monoclinic OsBr₂Cl₈ (space group C2/m, monoclinic) by r²SCAN+rVV10 -> field gradient Vzz (Os) 18.3 ×10²¹ V/m², field gradient's asymmetry (Os) 0.29, quadrupole coupling size (Os) 381 MHz, highest NQR line (Os) 193 MHz